According to GGA-PBEsol, Fe4RhGa5 (P4/mmm) has a calculated density of 9.360 g/cm3, a mean nearest-neighbor separation of 2.483 Å, a unit-cell parameter a of 2.888 Å, a lattice parameter c of 14.35 Å and an average nearest-neighbor distance at the 14-coordinate Rh site of 2.725 Å.

According to HSE06 hybrid DFT, NaNbS₂ (P-6m2, no. 187) has a calculated density of 4.211 g/cm3, a mean nearest-neighbor separation of 2.574 Å, a unit-cell parameter a of 3.385 Å, a lattice parameter c of 7.155 Å and an average nearest-neighbor distance at the 14-coordinate Na site of 3.170 Å.

At the r2SCAN meta-GGA level, HfNb₂Ta₆C₆ (Immm, no. 71) shows a calculated density of 12.76 g/cm3, a mean nearest-neighbor separation of 2.156 Å, a unit-cell parameter a of 4.423 Å, a unit-cell parameter b of 9.440 Å, a lattice parameter c of 9.491 Å and an average nearest-neighbor distance at the 4-coordinate Nb site of 2.240 Å.

At the r2SCAN meta-GGA level, Pt5Ag4 (I4/m) shows a calculated density of 16.11 g/cm3, a mean nearest-neighbor separation of 2.772 Å, a unit-cell parameter a of 10.19 Å, a lattice parameter c of 2.791 Å and an average first-shell bond length around the Pt site of 2.806 Å.